Simulation summary

Calculations on an O atom (bonded to C, and to Hf of the surface; O-C 1.19 Å, O-surface Hf 2.32 Å) of intact adsorbed CoCp(CO)2 on clean monoclinic HfO2(-111) surface (θ = 0.76 nm⁻²) with PBEsol ΔSCF on r2SCAN+rVV10 geometries (remark: not checked against measurements) yield a core-level O 1s binding-energy shift (relative to O bonded to C in gaseous CoCp(CO)2) of -0.88 eV.